Calculated properties

At the PBEsol level, the band of the Si-O stretch of OH bonded to Si (2 modes per cell) at the reacting site after the step Hf-O-H* + InMe3 → Hf-O-InMe2* + CH4 (earlier: HfCl4 binds at O-H and loses Cl as HCl, then H2O replaces the grafted group's Cl with OH, releasing HCl (three times)) on low-cristobalite SiO2(101) (single-silanol coverage: 4.9 nm⁻²) (A_cell = 1.6 nm²) (remark: not checked against measurements; noisy force constants; the product may have lower forms; rough, from few k-points) shows a total in-plane IR intensity per cell (both components added) of 200 km/mol.